Calculated properties

PBEsol ΔSCF on r2SCAN+rVV10 geometries gives an F atom (bonded to Si of the surface) of reacted hexafluorobutadiene (split into C2F3 (on N and Si), C2F2 (on N and Si) and F (on Si)) on clean (0001) surface of β-Si₃N₄ (coverage 0.67 per nm²) (remark: not checked against measurements; the surface is metastable, as it has a lower form; other products may be lower) a shift in F 1s binding energy relative to F–C in gaseous C₄F₆ at 1.31 Å bond length of -3.23 eV.
PBEsol ΔSCF on r2SCAN+rVV10 geometries predicts that an F atom (bonded to W; F-W 1.85 Å) of intact adsorbed WF6 on bare monoclinic ZrO2(-111) (coverage 0.75 per nm²) (remark: not checked against measurements; at best metastable, as a reacted form is lower; less sure, as electrons probably drifted into a level that the hole pulls down) has a F 1s core-level shift (CLS) from the line of F bound to W in gas-phase WF₆ of -2.78 eV.
RPBE ΔSCF on r2SCAN+rVV10 geometries gives an F atom (bonded to 3 Cu of the surface) of the adsorbed product of the step MoF6 → MoF5* + F* on bare Cu(111) (coverage 1.14 per nm²) (remark: not checked against measurements; may be in another magnetic state; the product may have lower forms) a F 1s binding energy shift relative to F bonded to Mo in gas-phase MoF₆ (work function of the adsorbate-free surface added) of -5.50 eV.
r2SCAN ΔSCF on r2SCAN+rVV10 geometries gives an F atom (bonded to Hf of the surface; accepting an H bond from N; one of 2 alike) of reacted XeF2 (split into Xe (with no bond to the surface) and 2 × F (on Hf)) on aminated monoclinic HfO₂(001) slab with 3.8 NH₂ and 3.8 OH per nm², both in bridge sites (coverage 0.95 per nm²) (remark: not checked against measurements; the surface is metastable, as it has a lower form; other products may be lower) a F 1s core-level shift (CLS) from the line of F bound to Xe in gas-phase XeF₂ of -3.58 eV, an initial-state contribution to the F 1s core-level shift relative to F bonded to Xe in gas-phase XeF₂ of -2.52 eV and a screening contribution to the F 1s binding energy shift with respect to F bound to Xe in gaseous XeF₂ of -1.06 eV.
r2SCAN ΔSCF on r2SCAN+rVV10 geometries gives an F atom (bonded to Al of the surface; accepting an H bond from O) of reacted HF (split into F (on Al) and H (on O)) on clean α-Al₂O₃(11̄02) (coverage 0.82 per nm²) (remark: not checked against measurements; other products may be lower) a F 1s core-level shift (CLS) from the line of F bound to H in gas-phase HF of -4.60 eV, an initial-state contribution to the F 1s core-level shift relative to F bonded to H in gas-phase HF of -1.92 eV and a screening contribution to the F 1s binding energy shift with respect to F bound to H in gaseous HF of -2.68 eV.
PBEsol ΔSCF on r2SCAN+rVV10 geometries predicts that an F atom (in F2N; bonded to N; one of 2 alike) of reacted NF3 (split into F2N (on As) and F (on Ga and In)) on clean In₀.₅Ga₀.₅As(110) surface (coverage 0.69 per nm²) (remark: not checked against measurements; the alloy is an ordered stand-in; other products may be lower; less sure, as electrons probably drifted into a level that the hole pulls down) has a F 1s core-level shift (CLS) from the line of F bound to N in gas-phase NF₃ of -4.32 eV.